Computed values

crystal	space group	functional	avg. NN distance at the Si site (4 neighbors) [Å]
K2CdSiS4	C2	DFT (r2SCAN)	2.136